Simulation summary

| compound | case | theory | remark | common logarithm of the H-terminated Si to SiO2 uptake-rate ratio at T = 250 °C |
|---|---|---|---|---|
| H-passivated Si(100)-2×1 surface (one H per dimer atom) relative to amorphous SiO2 with 4.1 OH groups per nm² | initial uptake of MoCl5 after the inhibitor (dimethylamino)trimethylsilane (100 Pa; a layer with a one-molecule gap in each cell wherever it stays), precursor partial pressure 10 Pa | transition-state theory on rev-vdW-DF2//r2SCAN+rVV10 (no better than guessing on published processes) | this method missed its lab check on sticking probabilities; first steps on ideal surfaces, not a film's selectivity; one patch of a glass that a learned potential made; the slab has a lower form; this approach missed its lab check on selectivity | 3.6 |